formula; space group; case; functional; remark; conduction-band effective mass [m0]
InGa3Al2P6; Cm; -; revTPSS; doubtful; 0.22
GeSi3O8; P3; -1% (0001) biaxial strain; DFT-PBEsol; -; 1.37
GeSe; -; sheet; DFT-PBE; -; 0.09
Li2SnMoO6; R3; -; AM05; -; 0.87
MgHfSi2O7; C2; -2.4% (010) biaxial strain; DFT-PBEsol; -; 0.75
Ba2LaNbO6; C2/m; -; DFT (LDA); -; 0.77
Hf3ZrO8; P-42m; -3% uniaxial strain along [001]; DFT-PBEsol; -; 0.77
PbZrO2Se; P4mm; +1% (100) biaxial strain; DFT-PBE; doubtful; 0.53
YLuO3; P3m1; +3% biaxial strain in the (0001) plane, other dimensions held; DFT-PBE; -; 0.39
HfGeSi2O8; I-4m2; -; mBJ; -; 0.46
AlNbO4; P-4m2; -; DFT-PBE; doubtful; 0.72
Pb2SrZr3O9; P4/mmm; -; LAK; -; 0.61